When a surface Ta atom (bonded to 5 N, and to N of the adsorbate; 0.5 Å below the adsorbate-free surface's top heavy atom) beside intact adsorbed pyridine on distorted, bare (100) slab of cubic TaN (surface coverage 0.65 nm⁻²) is calculated with r²SCAN ΔSCF on r²SCAN+rVV10 geometries (remark: its lab check passed, but had no case like this; the thin slab distorts; the surface is metastable, as it has a lower form; the slab is probably too thin, so it may be 0.4 eV off), the binding energy offset of the tantalum 4f7/2 photoemission peak from the substrate's own peak is 0.00 eV, the Ta 4f7/2 BE shift from the substrate line (initial-state part only) is -0.10 eV and the final-state contribution to the Ta 4f7/2 core-level shift relative to the substrate peak is 0.10 eV.